Calculated properties

Task: estimate the HSE06 result for HgGa2S2 (R-3m).
Answer: calculated least direct gap 1.71 eV

Q: What does r2SCAN give for the (10-2) face of Os2CoP6 (P-1, No. 2) (without spin polarization)?
A: The surface energy is 1.75 J/m2.

Task: estimate the HSE06 result for BaGeAs2O6 (R-3, No. 148).
Answer: volume 14.4 Å³/atom

Task: estimate the HSE06 result for Sn2PdTl2Cs2Te9 (P42/mcm, No. 132).
Answer: calculated band gap 1.22 eV

Q: What does r2SCAN give for AlBiSe2 (I4/mcm, No. 140)?
A: The net moment is 0.00 μB/atom.

Q: What does HSE06 give for Sc3GaZr3O12 (R3) (temperature: 300)?
A: The lattice thermal conductivity along c at 300 K by the Boltzmann equation in HSE06 is 4.16 W/(m K).

Task: estimate the r²SCANh, of the electrons alone, at long wavelengths result for Ru2SiO4 (Fd-3m, No. 227).
Answer: birefringence 0.000 and refractive index 2.382

Task: estimate the HSE06, with r²SCAN's spin-orbit correction result for gallium antimonide (wavelength: 670, thickness: 2000, diameter: 20, bias: 3, gap: HSE06, bands: semilocal).
Answer: calculated band gap in the photodiode 0.66 eV